crystal & space group & system & functional & strain along the (0001) plane normal [%] \\
\hline
LiNa3S4 & P-3m1, no. 164 & +2.4% (0001) biaxial strain & GGA-PBEsol & -0.736 \\
NaPO3 & R-3c & +1.5% biaxial strain in the (0001) plane & r²SCAN & -1.164 \\